r²SCAN run on NdB6 (space group Pm-3m), (211) surface finished: WF = 4.22 eV [expt.: NdB6 (Pm-3m): work function 3.31 eV (thermionic)]
r²SCAN run on Hf4PdCu (space group P4/mmm) finished: net magnetic moment μ = 0.00 Bohr magnetons per atom
r²SCAN run on HfZr5C5 (space group Cm) finished: G = 150 GPa, E = 358 GPa
G0W0 with spin-orbit coupling run on Mg2HgTe3 (space group Cc) finished: calculated bandgap = 2.27 eV